Q: What does HSE give for Zn2GaO2N (P63mc)?
A: The computed band gap is 2.46 eV.

Task: estimate the r²SCAN result for Ca4NiO6 (No. 167).
Answer: shear modulus 72 GPa and Young's modulus 181 GPa